1. HfRhSi (Pnma), dilute Tc solute: r²SCAN solution enthalpy ΔH_sol of technetium -0.73 eV, ΔH_sol(Tc) at saturation 0.06 eV, Tc solute misfit volume ΔV 1.6 Å3
2. cubic La₂O₃ (#206), Nb_La center: the study of a defect in HSE06 (with r2SCAN's lattice and size correction) E_C − E_D (HSE06) 0.87 eV, defect acceptor ionization energy E_A − E_V calculated with HSE06 4.44 eV, depth of the deepest CTL from the closest band edge (HSE06 hybrid functional) 1.22 eV
3. antiperovskite Ca₃PbN: r²SCAN bulk modulus B 56 GPa
4. orthorhombic AlSiCN (#31): r2SCAN+rVV10 total magnetic moment per atom 0.00 μB/atom
5. triclinic Ca₁₆CrSi₇O₃₂ (#1): r²SCAN D_calc 3.36 g/cm3, decomposition energy (negative if stable) 19 meV per atom, atomization energy per atom 6.11 eV atom⁻¹
6. rhombohedral Ba₂Zr₇O₁₆ (#148): HSE06 computed band gap 5.45 eV
7. cubic ordered InAs₀.₂₅P₀.₇₅ (#215): r2SCAN+rVV10 bulk modulus B 68 GPa
8. tetragonal Ba₂AgTe₄(110) surface (#115): r²SCAN workfunction 4.52 eV
9. rhombohedral Cu₂TcI₆ (#148): HSE06 computed band gap 1.15 eV
10. cubic MgIn₇Si₄F₂₄ (#215): PBE0 D_calc 3.68 g/cm3, decomposition energy (negative if stable) 142 meV per atom
11. monoclinic YSc₅N₅ (#8): r²SCAN computed band gap 0.00 eV
12. monoclinic Ga₂Ti₇O₆ (#12): r²SCAN shear modulus 103 GPa, Young's modulus of elasticity 259 GPa